compound	case	method	remark	result
the reaction Si3H8* → SiH3SiH2* + SiH3* on Si-terminated Mo3Si(110) precovered with 5.9 I per nm²	1.35 nm² cell	RPBE//rev-vdW-DF2	the layer rearranges into a higher form than its reference, and a lower one may exist; no saddle, and the path may rise further	top of the proposed energy profile, with the gas-phase reactant as the zero of energy 3.00 eV
RhCl(PF₃)₂(ads) → RhCl(PF₃)(ads) + PF₃(ads) on Zn-covered Rh(111), initial Zn coverage 15.9 atoms nm⁻²	1.57 nm² cell	optB88-vdW//rev-vdW-DF2	the same calculation in rev-vdW-DF2 missed its lab check on clean surfaces' barriers; no saddle was found on the path	top of the proposed energy profile, with the gas-phase reactant as the zero of energy -1.54 eV; change in peak energy of the proposed reaction pathway from the clean surface, both referenced to the gas phase 1.73 eV